{"compound": "cubic Ge6SiO8", "space_group": "F-43m, no. 216", "method": "PBEsol", "theoretical band gap [eV]": 2.3}
{"compound": "cubic ScZr3O", "space_group": "Pm-3m, no. 221", "method": "r²SCAN", "Poisson's ratio (Hill average)": 0.280, "longitudinal speed of sound in a polycrystal [km/s]": 5.862, "transverse speed of sound in a polycrystal [km/s]": 3.242, "elastic Debye temperature [K]": 403.8}
{"compound": "Mg2Zn3Al", "space_group": "R-3m", "system": "-0.8% biaxial strain in the (0001) plane", "method": "PET-OMAD-S (machine-learned potential)", "remark": "without LO-TO splitting", "highest zone-center phonon frequency [cm-1]": 351}
{"compound": "monoclinic Na2HgCl2Br2", "space_group": "C2, no. 5", "method": "PBEsol", "mean electronic relative permittivity": 3.427, "long-wavelength refractive index (mean over directions)": 1.851}
{"compound": "trigonal Al2BPAs2", "space_group": "P3m1, no. 156", "system": "-0.5% (0001) biaxial strain", "method": "PBEsol", "energy relative to the unstrained cell [meV/atom]": 0.521, "mean in-plane stress, positive in tension [GPa]": -0.855}
{"compound": "trigonal InGaBP3", "space_group": "P3m1, no. 156", "method": "LDA", "remark": "doubtful: the gap is so narrow that the bands may be inverted", "mean electron effective mass [m_e]": 0.14}
{"compound": "trigonal Nb2TiSiC4", "space_group": "P3m1, no. 156", "method": "PBEsol", "elastic constant C33 [GPa]": 332.5, "elastic constant C44 [GPa]": 43.64, "Poisson's ratio (Hill average)": 0.346, "longitudinal speed of sound in a polycrystal [km/s]": 7.500, "transverse speed of sound in a polycrystal [km/s]": 3.641, "elastic Debye temperature [K]": 521.4}
{"compound": "tetragonal AuCuGa2Se4", "space_group": "I-42m, no. 121", "method": "PBEsol", "bulk modulus [GPa]": 68}